Computed values

IrLiRb2I6 (space group P-3m1, No. 164) by DFT (PBEsol) => CBM effective mass 0.72 mₑ
Ti2Tl2O7 (space group C2/m, No. 12) by SevenNet-0 (machine-learned potential) => average volume per atom 15.1 Å^3/atom
ScNi2Ge2 (space group I4/mmm, No. 139) by DFT (PBEsol) (remark: without LO-TO splitting) => maximum zone-center phonon frequency (no LO-TO splitting) 286 cm^-1
NiPdIn2 (space group P4/mmm, No. 123) by DFT (LDA) (remark: without LO-TO splitting) => maximum zone-center phonon frequency (no LO-TO splitting) 201 cm^-1
Ti2Hf2CN3 (space group Pmmm, No. 47), on the lattice of Hf2Zr2CN3 by DFT (r2SCAN) => average nearest-neighbour interatomic distance 2.259 angstrom, ⟨d_NN⟩ (Ti site, 6-fold coordination) 2.296 angstrom
RbNbO3 (space group P4mm), on the lattice of KNbO3 by hybrid DFT (HSE06) => calculated VBM–CBM gap 2.89 eV
HgRa2SeO6 (space group Fm-3m, No. 225) by hybrid DFT (HSE06) => average volume per atom 14.5 Å^3/atom
ZrPt3S4Se4 (space group P3m1) by r²SCAN+D3(BJ) => average volume per atom 21.3 Å^3/atom
AgPdY2 (space group P4/mmm, No. 123), +2% biaxial strain in the (110) plane by optB88-vdW => average volume per atom 23.2 Å^3/atom
CBrN (space group Pmmn) by rVV10 => lowest zone-center optical phonon frequency (negative if imaginary) 55.48 cm^-1
Ca2AsI (space group R3m) by r²SCAN0 => calculated minimum direct band gap 3.587 eV
ordered Cd0.4Hg0.6S0.2Te0.8 (space group Cm, No. 8), -2.4% uniaxial strain along [010] by Stillinger-Weber (force field) => strain energy 2.898 meV per atom, stress along the uniaxial loading direction (positive for tension) -1.172 GPa